Calculated properties

formula; symmetry; system; functional; remark; substitution energy [eV]
GeBi4Se7; P-3m1; Sn substitutional on Bi (site 2 of 2), substituted fraction x = 1/12; PET-OMat-S (machine-learned potential); doubtful: it includes the strain energy of another functional's geometry; 0.12
Pt9YMg2; P4/mmm; Sn substitutional on Mg, substituted fraction x = 1/4; DFT-HSE06; -; 0.37
1T-titanium disulfide; -; Lu substitutional on Ti, substituted fraction x = 1/9; DFT (LDA); doubtful: it includes the strain energy of another functional's geometry; -0.07
Al2GaP2Sb; I-4m2; Hg substitutional on Ga, substituted fraction x = 1/5; DFT-r2SCAN; -; 1.56
In4AuBa2Ge3; C222; Ga substitutional on Ge (4-fold site), substituted fraction x = 1/9; r2SCAN+SOC; doubtful: it includes the strain energy of another functional's geometry; -0.25
Zn2HfO4; Imma; B substituting for Zn (4-fold site), 1 in 8; DFT-HSE06; doubtful: it includes the strain energy of another functional's geometry; 2.49
RbZnP; P-6m2; Ge substituting for P, 1 in 12; DFT-r2SCAN; doubtful; 1.86
monoclinic arsenic triselenide; P21/c; Te substitutional on Se (site 1 of 3), substituted fraction x = 1/24; optPBE-vdW; -; 0.36
BiCuSr; R3m; Ni substitutional on Cu (7-fold site), substituted fraction x = 1/8; DFT-HSE06; -; 0.38
In3AsSb2; P1; Ga substitutional on In (next to 3 As, 2 In and 1 Sb), substituted fraction x = 1/18; DFT-r2SCAN; doubtful: it includes the strain energy of another functional's geometry; 0.13
AlYC; Cmcm; Zn substitutional on Al, substituted fraction x = 1/12; DFT-HSE06; -; 0.78
beta-strontium orthosilicate; P21/c; Rh substitutional on Sr (17-fold site), substituted fraction x = 1/8; TPSS; doubtful: it includes the strain energy of another functional's geometry; 8.17
zinc-blende gallium antimonide; -; Na substitutional on Ga, substituted fraction x = 1/16; DFT-PBEsol; -; 1.54
LiNbO3-type zinc metastannate; -; Bi substitutional on Zn, substituted fraction x = 1/8; DFT (LDA); doubtful: it includes the strain energy of another functional's geometry; 2.74
SiC; P3m1; O substituting for C (site 1 of 5), 1 in 35; DFT-r2SCAN; -; 0.26
wurtzite-stannite Cu2ZnGeS4; Pmn21; Cd substituting for Cu, 1 in 8; r2SCAN+SOC; doubtful: it includes the strain energy of another functional's geometry; 0.84